Li$_2$InGaO$_4$ [P2/m, No. 10] / PW91 / electron effective mass 0.36 m_e
TaN [I41md], -1% biaxial strain in the (001) plane / GLLB-SC / electron effective mass 0.48 m_e
cubic strontium stannate [Pm$\bar{3}$m, No. 221] / DFT (PBEsol) / electron effective mass 0.20 m_e
Sc$_3$InAlN$_5$ [C2/c, No. 15] / r²SCAN+rVV10 / electron effective mass 0.65 m_e
PbHg$_2$I$_6$ [R3m, No. 160] / r²SCAN+D3(BJ) / electron effective mass 0.50 m_e
WSeS [P-6m2] / PBE+D3(BJ) / electron effective mass 0.57 m_e
GeSi$_2$N$_4$ [R3m, No. 160], uniaxially strained by +1.2% along [1$\bar{1}$00] / DFT (PBE) / electron effective mass 0.38 m_e
Cs$_3$ZnCl$_5$ [I4/mcm, No. 140], uniaxially strained by +3% along [110] / DFT (PBE) / electron effective mass 0.43 m_e
Li2ZnSnS4 [I-4] / DFT (PBEsol) / electron effective mass 0.35 m_e
Ga3P2As [Imm2] / r2SCAN meta-GGA (remark: doubtful) / electron effective mass 0.19 m_e
BaAl$_2$ZrO$_6$ [P2$_1$/m, No. 11], constrained to the BaAl$_2$TiO$_6$ lattice / DFT (PBEsol) / electron effective mass 0.63 m_e
LuIn$_3$O$_6$ [R3, No. 146] / WC / electron effective mass 0.21 m_e